First-principles data

Ga segregated at the Σ3 (111)[1$\bar{1}$0] symmetric tilt grain boundary in fcc Cu, most stable site, one solute atom per 0.66 nm² | r2SCAN | distance from the Ga solute to the nearest Cu atom: 2.54 Å | Q$_{Bader}$(Ga solute): 0.27 e | gallium solute atomic volume from Voronoi analysis: 11.7 Å³